Calculated properties

## monoclinic C2H9N11O8 (C2/c, #15), external pressure of 1 GPa
DFT (LDA) results
hole effective mass (harmonic mean over directions): 5.074 m0

## orthorhombic ordered Ba1.5Sr0.5GeO4 (Amm2, #38), [100], [010] shear strain component = +3%
BEEF-vdW results
remark: doubtful
hole effective mass (harmonic mean over directions): 2.324 m0

## 1T-hafnium diselenide, uniaxial strain ∥ [1-100]: +4.5%
HLE17 results
hole effective mass (harmonic mean over directions): 0.316 m0

## monoclinic Hg3SbI3 (Pm, #6)
DFT-r2SCAN results
hole effective mass (harmonic mean over directions): 0.100 m0